Simulation summary

Within LAK on r2SCAN geometries, an O atom (neighbours Ga at 1.82 Å (which has 4 O), Ga at 1.82 Å (3 O), In at 2.16 Å (6 O); 3.1 Å from the defect) at an O vacancy with one H 2.3 Å away (charge 0; as H on metal; the missing O was bonded to 1 Ga and 2 Zn; the metals nearest to the vacant site are Ga at 1.6 Å, Zn at 2.0 Å, Zn at 2.7 Å, Ga at 3.0 Å and Ga at 3.7 Å) in InGaZnO4 in a low-density amorphous state at 5.53 g/cm³ (remark: a learned potential made the glass; the structure isn't a minimum in HSE06; it may ionize in a larger cell; this form is never the stable one in HSE06) is found to have a s-projected atomic spin population (PAW sphere) of 0.006 electrons and a p contribution to the atom's net spin in its projector augmented-wave (PAW) sphere of 0.038 electrons.